At the r²SCAN level, the (101) surface of Mg5SeS4 (C2/m) shows a surface energy of 0.46 J/m2. At the r²SCAN level, the (130) surface of Sc4SiS2 (Cmmm) shows a surface energy of 1.13 J/m2. According to r²SCAN, the (111) facet of ZnBa₃O₄ (No. 62) has a surface energy of 0.54 J/m2. At the r²SCAN level, the (202̄1) facet of Co₃YGeB (No. 191) shows a surface energy of 2.14 J/m2. According to r²SCAN+rVV10, the (001) facet of beta-TeI has a surface energy of 0.15 J/m2. According to r²SCAN+rVV10, the (021) facet of K₄P₂O₆·4H₂O (No. 9) has a surface energy of 0.45 J/m2. According to r²SCAN, the (112) surface of La3Ni2B2N3 (I4/mmm) (no spin) has a surface energy of 0.98 J/m2. According to r²SCAN, the (001) facet of Mg₄SiS₆ (No. 9) has a surface energy of 0.58 J/m2. At the r²SCAN level, the (103) facet of CoFeB (No. 69) shows a surface energy of 2.82 J/m2. At the r²SCAN+rVV10 level, the (001) facet of CoC₅H₅O₄NS·3H₂O (No. 4) shows a surface energy of 0.32 J/m2. At the r²SCAN level, the (100) surface of half-Heusler MnCoSb (F-43m) shows a surface energy of 1.60 J/m2. At the r²SCAN level, the (310) surface of Fe4Ni (I4/m) shows a surface energy of 2.41 J/m2. According to r²SCAN, the (013) facet of Al₃GaN₄ (No. 6) has a surface energy of 2.37 J/m2. At the r²SCAN level, the (001) surface of Ru3PdGa4 (P4/mmm) shows a surface energy of 1.62 J/m2. According to r²SCAN, the (101̄2) facet of GaTi₂N (No. 194) has a surface energy of 2.15 J/m2. At the r²SCAN+rVV10 level, the (100) facet of AgSbTe (No. 12) shows a surface energy of 0.29 J/m2. At the r²SCAN level, the (301) surface of CaNi4As2 (P42/mnm) (no spin) shows a surface energy of 1.33 J/m2. According to r²SCAN, the (110) facet of BaBr₂O₆ (No. 43) has a surface energy of 0.28 J/m2. At the r²SCAN level, the (132) facet of CdAu₅Sc₆ (No. 65) shows a surface energy of 1.21 J/m2. At the r²SCAN level, the (110) surface of Mo2MnB2 (P4/mbm) shows a surface energy of 3.37 J/m2. At the r²SCAN level, the (0001) surface of Rb2Ba2O3 (R-3m) shows a surface energy of 0.02 J/m2. At the GGA-PBEsol level, the (101̄4) facet of TaCaN₂ (No. 166) shows a surface energy of 1.03 J/m2. At the r²SCAN level, the (111) facet of W₂VTi (No. 225) shows a surface energy of 3.02 J/m2. At the r²SCAN+rVV10 level, the (100) surface of CuNbF6 (P42/mcm) shows a surface energy of 0.30 J/m2. According to r²SCAN, the (10-10) surface of RbLiMoO4 (P63) has a surface energy of 0.34 J/m2. At the r²SCAN level, the (101̄0) facet of Mn5Si3-type Ti₅Si₃ shows a surface energy of 2.44 J/m2. According to r²SCAN+rVV10, the (102) surface of NaCuS2 (P21/c) (remark: may be polar) has a surface energy of 0.48 J/m2. At the r²SCAN level, the (10-11) surface of YPd2B (P6222) shows a surface energy of 1.74 J/m2. According to r²SCAN+U, the (010) facet of Ti₁₁Ba₄O₂₆ (No. 1) has a surface energy of 0.75 J/m2. At the r²SCAN level, the (001) surface of BaGaSi5O2N7 (P1) shows a surface energy of 1.69 J/m2. According to r²SCAN, the (102̄) facet of Ba₂Cs₂O₃ (No. 14) has a surface energy of 0.27 J/m2. According to r²SCAN, the (11-20) surface of Mn2Al5 (P63/mmc) has a surface energy of 1.52 J/m2.